DFT results

crystal; symmetry; system; functional; remark; result
hexagonal GaN (P63mc) in which O substitutes for 2.08% of the N (dopant concentration 9.2×10²⁰ cm⁻³); -; neutral dopants on a regular lattice, r2SCAN cell of the dopant-free crystal, SOC off; r²SCAN; not checked against measurements; "band velocity relative to the undoped band's (corrected for the array's band folding, at the Fermi surface) 0.98; spectral weight kept by the unfolded band (at the Fermi surface) 89 %; share of the band on O (at the Fermi surface) 3.0 %; share of the band on the replaced atom before doping (at the Fermi surface) 1.4 %"
V_O in amorphous In-Ga-Zn-O (In:Ga:Zn = 1:3:2 at. ratio); -; realization no. 4 of the 168-atom cell; DD-PBE0 + transition-state theory with r2SCAN prefactors; "a learned potential made the glass; not checked against measurements; corrected for the glass's own relaxation"; "log10 of the defect's diffusivity in cm²/s (at 100 °C, Fermi level at the conduction band minimum, with trapping at charge 0) -38.6; log10 of the defect's diffusivity in cm²/s (at 200 °C, Fermi level at the conduction band minimum, with trapping at charge 0) -30.5; log10 of the defect's diffusivity in cm²/s (at 300 °C, Fermi level at the conduction band minimum, with trapping at charge 0) -25.3; log10 of the defect's diffusivity in cm²/s (at 400 °C, Fermi level at the conduction band minimum, with trapping at charge 0) -21.5"
gas-phase reaction Rh(MeCp)(cod) → Rh(cod) + MeCp; -; cod: 1,5-cyclooctadiene; PBE0-D3(BJ); not checked against measurements; "bond dissociation enthalpy at 298 K 374.2 kJ/mol; reaction entropy at 298 K and 1 bar 216 J/(mol K)"
D022 Al3Ti(112) with a flat, clean surface; -; surface area per cell: 110 Å²; LAK + Boltzmann transport; the same calculation in r2SCAN missed its lab check on pure metals; "diffuseness 1 - p of electron scattering (share of drift momentum lost, 0 if specular) 0.689; added resistivity times thickness per surface of a thick film (averaged over current directions) 17.42 μΩ cm nm; added resistivity times thickness per surface of a thick film (current along [11-1]) 18.42 μΩ cm nm; added resistivity times thickness per surface of a thick film (current along [1-10]) 16.35 μΩ cm nm; diffuseness 1 - p of electron scattering (share of drift momentum lost, 0 if specular) (before relaxation) 0.676; added resistivity times thickness per surface of a thick film (if it were fully diffuse) 25.27 μΩ cm nm"
non-crystalline Ga-Zn oxide of metal composition Ga:Zn = 1:1; -; "Zn atom (bonded to 4 O; 2.88 Å from the defect) at an O vacancy (charge 0; the missing O was bonded to 2 Ga and 2 Zn; nearest metals Ga at 1.4 Å, Ga at 1.6 Å, Zn at 2.3 Å, Zn at 2.8 Å and Zn at 2.9 Å)"; HSE06 on r2SCAN geometries; "such values missed their lab check; a learned potential made the glass"; quadrupole coupling C_Q of ⁶⁷Zn 29.0 MHz
one K atom on free-standing monolayer h-BN with a single B vacancy whose 3 rim atoms are replaced by O; -; -; RPBE on r2SCAN+rVV10 geometries; the same calculation in r2SCAN+rVV10 missed its lab check; "binding energy (at its deepest site, against the free atom, positive if bound) 0.04 eV; energy relative to the free atom (at the transition state for passing through) 6.18 eV; energy relative to an adatom on the pristine sheet (at its deepest site) -0.12 eV; energy relative to an adatom on the pristine sheet (at the transition state for passing through) 6.10 eV"
elementary step SiHF* → SiF* + H* at the Co/Si-terminated (100) surface of CoSi; -; -; rev-vdW-DF2; -; "Si-H distance in the transition state (breaking bond) 2.43 Å; magnitude of the transition state's imaginary frequency (rigid slab) 358 cm-1; net Bader charge on the adsorbate in the transition state 0.15 e; zero-point correction to the forward barrier -0.05 eV"
alpha-Al2O3; R-3c; Mn dopant on an Al site, q = +1, S = 3/2, n_def = 1×10²⁰ cm⁻³, without phonon–carrier scattering, orientational average; r2SCAN + T-matrix and Boltzmann transport; "this method missed its lab check on dopants that give free carriers; the defect's scattering is probably a little low; leaves out scattering by the defect's spin or reorientation"; "lattice thermal conductivity at 300 K (free paths limited by boundaries to 20 nm) 12.4 W/(m K); lattice thermal conductivity at 300 K (free paths limited by boundaries to 100 nm) 20.6 W/(m K); lattice thermal conductivity at 300 K (free paths limited by boundaries to 1000 nm) 30.5 W/(m K)"
zinc blende Al0.75Sc0.25N with Zn on 6.25% of the cation sites and compensating vacancies on 2.08% of the N sites; -; stress-free, one quasi-random Al33Sc12Zn3N47 cell; r2SCAN+rVV10; -; "mean Bader charge of Al 2.48 e; mean Bader charge of Sc 1.85 e; mean Bader charge of Zn 0.92 e; mean Bader charge of N -2.28 e"
N(CH3)2 overlayer on C54 TiSi2(131) (mixed Si/Ti termination, a < b < c); -; simulation cell of 1.11 nm² in the surface plane; RPBE//rev-vdW-DF2; not checked against measurements; "mean formation energy per adsorbate (0.9 per nm², against CH4(g), NH3(g) and H2(g)) 1.68 eV; mean formation energy per adsorbate (1.8 per nm², against CH4(g), NH3(g) and H2(g)) 1.70 eV; mean formation energy per adsorbate (2.7 per nm², against CH4(g), NH3(g) and H2(g)) 1.71 eV; mean formation energy per adsorbate (3.6 per nm², against CH4(g), NH3(g) and H2(g)) 1.99 eV; mean formation energy per adsorbate (4.5 per nm², against CH4(g), NH3(g) and H2(g)) 2.26 eV; mean formation energy per adsorbate (5.4 per nm², against CH4(g), NH3(g) and H2(g)) 2.59 eV"
perovskite SrTiO3 with 6 Sr replaced by Y and 6 Ti by Al in a supercell of 8 formula units; -; one quasi-random cell, stress-free, space group Pm, pseudocubic axes a ≤ b ≤ c, single domain at 0 K and fixed strain; PBEsol; "not checked against measurements; omits the quantum motion that keeps real SrTiO3 non-polar"; "permittivity between fields of ±1 MV/cm (along a) 27.1; polarization induced by 1 MV/cm (along a) 2.31 μC/cm²; energy density stored at 1 MV/cm (along a) 1.15 J/cm³"
amorphous HfO2 with 6.7 OH per nm²; -; "reaction O-H* + Hf(MeCp)2Me(OMe) → O-Hf(MeCp)2Me* + MeOH (Hf(MeCp)2Me(OMe) = methoxo(methyl)bis(methylcyclopentadienyl)hafnium) at a full inhibitor layer of butylphosphonic acid (bound by BuPO3H2 + OH* → PC4H10O3* + H2O; 3.3 per nm²), 1.19 nm² cell"; rev-vdW-DF2//r2SCAN+rVV10; "not checked against measurements; a spectator ligand has slipped on or left its metal; one patch of a glass that a learned potential made"; "reaction energy (from the separated reactants to the adsorbed products) 2.53 eV; reaction energy (from the separated reactants to the separated products) 2.08 eV"